Calculated properties

Os₃O₆BrCl₅ in Fmm2 / r2SCAN+D3(BJ) / energy of mixing from OsO2Cl2 and OsO2Br2 in the I4/mmm structure -0.077 meV/atom